crystal & case & functional & result \\
\hline
gas-phase reaction MoOCl4 + Si(O)(OSiH3)2 → MoO(OSiCl(OSiH3)2)Cl3 & second reactant: a molecular model of a silanone, which is an Si=O; surface modeled: silica & ωB97X-D3(BJ) & Mo-Cl distance (reacting bond in the first reactant) 2.27 Å; Mo-Cl Mayer bond order (reacting bond in the first reactant) 1.09; Hirshfeld charge on the Mo in the first reactant 0.82 e \\
activated complex through which MoOCl4 and AlH(CH3)2 exchange ligands in the gas phase to form MoH(O)Cl3 and Al(CH3)2Cl & S = 0 pathway, step 2 of 2 & ωB97X-D3(BJ) & Mo-Cl distance (bond that the reaction breaks) 2.94 Å; Mo-Cl Mayer bond order (bond that the reaction breaks) 0.33; Al-H distance (bond that the reaction breaks) 1.82 Å; Al-H Mayer bond order (bond that the reaction breaks) 0.21; Mo-H distance (bond that the reaction forms) 1.76 Å; Mo-H Mayer bond order (bond that the reaction forms) 0.66 \\
vapor-phase ligand metathesis of MoCl5 with SiH(CH3)3 giving MoHCl4 and SiCl(CH3)3 & - & ωB97X-D3(BJ) & Mo-Cl distance (reacting bond in the first reactant) 2.28 Å; Mo-Cl Mayer bond order (reacting bond in the first reactant) 1.13; Hirshfeld charge on the Mo in the first reactant 0.65 e; Si-H distance (reacting bond in the second reactant) 1.49 Å; Si-H Mayer bond order (reacting bond in the second reactant) 0.94; Hirshfeld charge on the Si in the second reactant 0.36 e \\
gaseous MoClBr3 & name: tribromochloromolybdenum & ωB97X-D3(BJ) & Mo-Cl distance 2.219 Å; Mo-Br distance (center to ligand) 2.360 Å; smallest Br-Mo-Br angle 108 degrees; largest Br-Mo-Br angle 109 degrees; Br-Mo-Cl angle 110 degrees \\
transition state of the gas-phase protolysis MoO2Cl2 + (CH3)2NNH2 → MoO2(CH3N(CH3)NH)Cl + HCl & on the singlet potential energy surface & ωB97X-D3(BJ) & Mo-Cl distance (breaking bond) 3.31 Å; Mo-Cl Mayer bond order (breaking bond) 0.19; H-N distance (breaking bond) 1.21 Å; H-N Mayer bond order (breaking bond) 0.48; Mo-N distance (forming bond) 2.11 Å; Mo-N Mayer bond order (forming bond) 0.99 \\
TS structure for the gas-phase reaction between MoCl5 and B(OH)(OSiH3)2 forming Mo(OB(OSiH3)2)Cl4 with loss of HCl & doublet path; second reactant: a molecular model of boron's hydroxyl; surface modeled: silica & ωB97X-D3(BJ) & Mo-Cl distance (breaking bond) 2.66 Å; Mo-Cl Mayer bond order (breaking bond) 0.55; H-O distance (breaking bond) 1.33 Å; H-O Mayer bond order (breaking bond) 0.25; Mo-O distance (forming bond) 1.98 Å; Mo-O Mayer bond order (forming bond) 0.65 \\
the gas-phase insertion MoOCl4 + SiF2 → MoO(SiClF2)Cl3 & - & ωB97X-D3(BJ) & Mo-Cl distance (broken bond, in the product) 3.65 Å; Mo-Cl Mayer bond order (broken bond, in the product) 0.05; Mo-Si distance (new bond in the product) 2.54 Å; Mo-Si Mayer bond order (new bond in the product) 0.86; Si-Cl distance (new bond in the product) 2.02 Å; Si-Cl Mayer bond order (new bond in the product) 1.23 \\
gas-phase insertion transition state [MoOCl3···SiCl2]‡ leading to MoO(SiCl3)Cl2 & doublet path, step 2 of 2 & ωB97X-D3(BJ) & Mo-Cl distance (bond that the reaction breaks) 2.80 Å; Mo-Cl Mayer bond order (bond that the reaction breaks) 0.34; Mo-Si distance (bond that the reaction forms) 2.45 Å; Mo-Si Mayer bond order (bond that the reaction forms) 0.94; Si-Cl distance (bond that the reaction forms) 2.10 Å; Si-Cl Mayer bond order (bond that the reaction forms) 0.98 \\
an intermediate of the gas-phase ligand exchange MoOCl3 + BH3 → MoH(O)Cl2 + BH2Cl & doublet, with both the old and the new bonds & ωB97X-D3(BJ) & Mo-Cl distance (bond that the reaction breaks) 2.39 Å; Mo-Cl Mayer bond order (bond that the reaction breaks) 0.65; B-H distance (bond that the reaction breaks) 1.31 Å; B-H Mayer bond order (bond that the reaction breaks) 0.55; Mo-H distance (bond that the reaction forms) 1.85 Å; Mo-H Mayer bond order (bond that the reaction forms) 0.40 \\
vapor-phase ligand metathesis of MoF5 with AlCl3 giving MoClF4 and AlCl2F & - & ωB97X-D3(BJ) & Mo-Cl distance (new bond in the first product) 2.21 Å; Mo-Cl Mayer bond order (new bond in the first product) 1.17; Hirshfeld charge on the Mo in the first product 0.98 e; Al-F distance (new bond in the second product) 1.64 Å; Al-F Mayer bond order (new bond in the second product) 1.15; Hirshfeld charge on the Al in the second product 0.64 e \\
the transition state of the gas-phase abstraction MoOCl3 + CH3 → MoOCl2 + CH3Cl & triplet path & ωB97X-D3(BJ) & Mo-Cl distance (breaking bond) 2.26 Å; Mo-Cl Mayer bond order (breaking bond) 0.96; C-Cl distance (forming bond) 2.40 Å; C-Cl Mayer bond order (forming bond) 0.28 \\
the gas-phase abstraction MoOCl4 + SiCl3 → MoOCl3 + SiCl4 & - & ωB97X-D3(BJ) & Mo-Cl distance (reacting bond in the first reactant) 2.27 Å; Mo-Cl Mayer bond order (reacting bond in the first reactant) 1.09; Hirshfeld charge on the Mo in the first reactant 0.82 e \\
pre-reactive complex for the silylation reaction MoCl4 + SiH2Cl2 → Mo(SiHCl2)Cl3 + HCl in the gas phase & spin triplet & ωB97X-D3(BJ) & Mo-Cl distance (bond that the reaction breaks) 2.25 Å; Mo-Cl Mayer bond order (bond that the reaction breaks) 1.02; H-Si distance (bond that the reaction breaks) 1.47 Å; H-Si Mayer bond order (bond that the reaction breaks) 0.95; Mo-Si distance (bond that the reaction forms) 3.74 Å; Mo-Si Mayer bond order (bond that the reaction forms) 0.00 \\